First-principles data

r2SCAN meta-GGA predicts that an O vacancy near the interface of amorphous Al2O3 on amorphous InGaZnO4 (6.4 Å into the amorphous InGaZnO4 from interface 1, at a site bonded to 2 In + 2 Zn) (remark: one site in one model; one charge is only metastable; the glass itself may hold the carrier; the defect moves or rebonds away from this site; not converged with the cell's size; a lower structure may be missing; the same calculation in HSE06 missed its lab check) has a thermodynamic transition level ε(+2/0) relative to the valence band maximum of amorphous InGaZnO₄ of 2.11 eV.

TASK gives O_i point defect near the interface of a-SiO₂ on a-InGaZnO₄ (6.2 Å inside amorphous InGaZnO₄ from interface 2, coordinated by 1 In, 1 O and 1 Zn in the +2 charge state and by 2 Ga, 1 In and 1 Zn in the -2 state) (remark: one site in one model; a metastable level in HSE06; the glass itself may hold the carrier; not converged with the cell's size; an unsure charge correction; the same calculation in HSE06 missed its lab check) a thermodynamic transition level ε(+2/+1) relative to the valence band maximum of amorphous InGaZnO₄ of 0.26 eV.